formula, space group, theory, remark, result
Ba3O7Ti2, "Fmm2, #42", r2SCAN with HSE06 band edges, only lower bounds, p-type pinning energy E_pin(p) − E_VBM 1.18 eV; n-type pinning energy below the conduction band minimum -0.81 eV
CsNaTiO3, Cmcm, r2SCAN with HSE06 band edges, only lower bounds, p-type pinning energy E_pin(p) − E_VBM 0.82 eV; n-type pinning energy below the conduction band minimum 0.22 eV
Mg4TiN4, P-1, r2SCAN with HSE06 band edges, -, p-type pinning energy E_pin(p) − E_VBM 1.13 eV; n-type pinning energy below the conduction band minimum -0.55 eV
hexagonal InGaO3, P63/mmc, r2SCAN with HSE06 band edges, -, p-type pinning energy E_pin(p) − E_VBM 1.22 eV; n-type pinning energy below the conduction band minimum -1.59 eV
AlCuMg2Se4, "I-42m, #121", r2SCAN with HSE06 band edges, -, p-type pinning energy E_pin(p) − E_VBM 0.68 eV; n-type pinning energy below the conduction band minimum 1.03 eV
Sr2Bi2O2Se3, C2/m, r2SCAN with HSE06 band edges, -, p-type pinning energy E_pin(p) − E_VBM -0.08 eV; n-type pinning energy below the conduction band minimum 0.17 eV
F6Na2RbTm, "R3, #146", r2SCAN with HSE06 band edges, only lower bounds, p-type pinning energy E_pin(p) − E_VBM 1.07 eV
HgP2, "P4_32_12, #96", r2SCAN with HSE06 band edges, -, p-type pinning energy E_pin(p) − E_VBM -0.27 eV; n-type pinning energy below the conduction band minimum 0.41 eV